DFT (r2SCAN) run on monoclinic InGaZnO4 (indium gallium zinc oxide) (P2/m), Si_Ga–N_O complex, Ga and Zn ordered in rows, charge 0, on the O site with 2 Ga at 1.90 Å and 2 Zn at 1.99 to 2.34 Å, atom: O with 1 Si at 1.66 Å and 2 Zn at 2.03 to 2.05 Å, 1.7 Å from the defect finished: ground-state Bader charge of O = -1.50 e, Bader charge difference Δq of O (defective minus pristine crystal) = -0.20 e
HSE06-D3(BJ)//r2SCAN+rVV10 run on α-cristobalite SiO2(101) with 4.9 single silanols per nm², reaction O-AlMe2* + H2O + H2O → O-AlMe(OH)* + CH4 + H2O (co-reactant's ligand exchange; following O-H* + AlMe3 → O-AlMe2* + CH4; the grafted Al is bonded to one O and one OH of the surface), 1.63 nm² cell (remark: not checked against measurements) finished: ΔE_rxn from the separated reactants to the separated products = -1.53 eV, E_rxn at the most stable site found (separated products vs. separated reactants) = -1.78 eV, reaction energy from separated reactants to adsorbed products, before desorption = -2.15 eV, energy required to desorb both gaseous products = 0.62 eV